We ran r²SCAN on hexagonal MnNiSi (at a pressure of 3 GPa) (remark: doubtful) and found that its orbital contribution to the magnetic moment of the most magnetic element is 0.004 Bohr magnetons.

We ran TASK on In<sub>2</sub>B<sub>3</sub>N<sub>5</sub> in I-4m2, no. 119 (at a pressure of 4 GPa) and found that its average electron effective mass is 0.26 m_e.